With r2SCAN+D3(BJ)-ATM, we obtain for Sc2N (P63mc) (+2.4% biaxial strain in the (11-20) plane) a density of states within about 0.2 eV of the Fermi level of 0.739 states/eV per atom, an energy relative to the unstrained cell of 12.96 meV/atom and a mean in-plane stress, positive in tension of 5.294 GPa. With optPBE-vdW, we obtain for Hf2TaIr (P4/mmm) a density of states within about 0.2 eV of the Fermi level of 0.893 states/eV per atom and a mean Fermi velocity of 3.792 10⁵ m/s. Calculations on Cd2SnPbGe2P2As2 (P1) (+1.6% biaxial strain in the (100) plane, other dimensions held) with rVV10 yield a density of states within about 0.2 eV of the Fermi level of 0.134 states/eV per atom. Calculations on indium(III) phosphide (I4/m) with DFT-HSE06 yield a density of states within about 0.2 eV of the Fermi level of 0.397 states/eV per atom. With DFT-r2SCAN, we obtain for ScGeS (P4/nmm) a density of states within about 0.2 eV of the Fermi level of 0.298 states/eV per atom, a Drude plasma energy (mean over directions) of 5.694 eV, a Drude plasma energy (in the basal plane) of 6.897 eV, a Drude plasma energy (along c) of 1.464 eV, a resistivity times mean free path, ρλ (mean over directions) of 15.28 10⁻¹⁶ Ω m² and a resistivity times mean free path, ρλ (in the basal plane) of 10.67 10⁻¹⁶ Ω m². Calculations on HfCu2 (P6/mmm) (+0.75% biaxial strain in the (0001) plane) with HSEsol yield a density of states within about 0.2 eV of the Fermi level of 0.371 states/eV per atom, a mean Fermi velocity of 5.605 10⁵ m/s and a mean in-plane stress, positive in tension of 2.325 GPa. Calculations on Ru5GeSi4 (P4/mmm) with MS2 (remark: doubtful: the k-mesh, or the interpolation on it, may be too coarse) yield a density of states within about 0.2 eV of the Fermi level of 0.107 states/eV per atom. With DFT-PBEsol, we obtain for Ge3Si3C2 (Pmm2) a density of states within about 0.2 eV of the Fermi level of 0.071 states/eV per atom.